According to DFT-PBE, orthorhombic GaTa (space group Cmmm) (-3% strain applied along the [010] axis) (remark: doubtful) has a strain energy of 6.078 meV/atom.